Calculated properties

Formula  Symmetry  Theory  Result
Co8IrRh  P3m1  r²SCAN  density of states N(E) averaged over approximately EF ± 0.2 eV 0.775 states/eV per atom; spin polarisation near the Fermi level -49.90 %; largest single-site spin moment (m_max) 1.950 Bohr magnetons
As4GeHg2Si  Fmm2  r²SCAN  atomic volume 25.0 Å^3/atom
C5FeSe5  C2/c  HSE  calculated smallest direct gap 2.414 eV; mh* (harmonic average over directions) 1.089 m_e
MoN6W5  P3m1  HSE  density of states N(E) averaged over approximately EF ± 0.4 eV 0.554 states/eV per atom